Simulation summary

substitutional La at the Ti site in an amorphous HfO2 stack between TiN(001) electrodes, interface #1, 0.7 Å from the electrode's outermost atomic layer, first shell of 5 N and 1 O, 8.6×10¹³/cm²; hybrid DFT (HSE06) (remark: one site in one model; only its sign was checked against measurements); change in n-type Schottky barrier height, ΔSBH_n (positive with rising EWF): -0.08 eV